Formula  Symmetry  System  Functional  Defect formation enthalpy ΔHf [eV]
Ti7Al6  R-3m, no. 166  neutral titanium vacancy (VTi) (14-fold site), 52-atom cell, Ti-rich  r2SCAN+D3(BJ)-ATM  2.4